First-principles data

In₂P₃N₇ (Cmc2₁, #36), (1 0 0) surface plane by DFT-r2SCAN -> work function 6.2 eV
CoZnB (Cmcm, #63), (1 5 0) surface plane by DFT-r2SCAN -> work function 4.8 eV
ReN₂H (Pmn2₁, #31), (0 1 0) surface plane by r2SCAN+rVV10 -> work function 3.8 eV
LaIn₃ (Pm-3m, #221), (1 1 0) surface plane by DFT-r2SCAN -> work function 3.7 eV
Mn₃Os₂Ir₄ (I4/mmm, #139), (1 0 9) surface plane by DFT-r2SCAN -> work function 5.1 eV
gadolinium monoxide (GdO) (P6₃/mmc, #194), (10-10) surface plane by r2SCAN+rVV10 -> work function 3.4 eV
ScW₂AlB₄ (P6₃/mmc, #194), (10-16) surface plane by DFT-r2SCAN -> work function 4.3 eV
HoAl₃ (P6₃/mmc, #194), (30-31) surface plane by DFT-r2SCAN -> work function 3.9 eV
PaGa3 (P63/mmc), (20-21) surface by DFT-r2SCAN -> work function 4.1 eV
LiFe₂Ir₄Ga (I4₁/amd, #141), (1 0 1) surface plane by DFT-r2SCAN -> work function 4.6 eV
HfFeCo (Imma, #74), (3 0 1) surface plane by DFT-r2SCAN -> work function 3.9 eV
Cs4AsO3 (R-3m), (01-15) surface by r2SCAN+rVV10 -> work function 1.7 eV